Simulation summary

ordered In₀.₆Ga₀.₄As (R3m), +3% biaxial strain in the (0001) plane, other dimensions held | GGA-PBEsol (remark: doubtful: the gap is so narrow that the bands may be crossed or inverted) | calculated smallest valence-to-conduction band gap at the same k-point: 0.051 eV
Cd₂HgBe₂Se₅ (R3m) | RS-DDH | calculated smallest valence-to-conduction band gap at the same k-point: 1.445 eV
SrCd₂Bi₂ (C2/m), on the lattice of SrZn2Bi2 | HSE12s | calculated smallest valence-to-conduction band gap at the same k-point: 0.232 eV
Sn₆SiO₈ (F-43m), at 10 GPa | HSE06 | calculated smallest valence-to-conduction band gap at the same k-point: 1.629 eV
Cs2RbScF6 (Fm-3m), on the lattice of Cs2RbAlF6 | GGA-PBEsol | calculated smallest valence-to-conduction band gap at the same k-point: 7.356 eV
In₂GaN₃ (P-3m1), -0.75% uniaxial strain along [0001] | PBEsol0 | calculated smallest valence-to-conduction band gap at the same k-point: 2.406 eV
ScBr2I (C2/m) | HSE06 | calculated smallest valence-to-conduction band gap at the same k-point: 0.634 eV
ScGa₅N₆ (P-4m2), on the lattice of ScAl5N6 | r2SCAN50 | calculated smallest valence-to-conduction band gap at the same k-point: 6.545 eV